Rb2CrF6 in Fm-3m
functional: r²SCAN+U
electron effective mass for density of states calculations: 20 m_e
conduction-band effective DOS at 300 K: 2.2e+21 per cm³
energy separation to the next conduction band of the same spin: 2.81 eV
E_CBM(opposite spin) − E_CBM: 1.47 eV
mh*: 48 m_e
effective hole mass for density of states calculations: 22 m_e

Fr2OsF6 in P-3m1
functional: r2SCAN
electron effective mass for density of states calculations: 27 m_e
conduction-band effective DOS at 300 K: 3.5e+21 per cm³
energy separation to the next conduction band of the same spin: 0.04 eV
mh*: 48 m_e
effective hole mass for density of states calculations: 22 m_e
effective valence band density of states (300 K): 2.6e+21 per cm³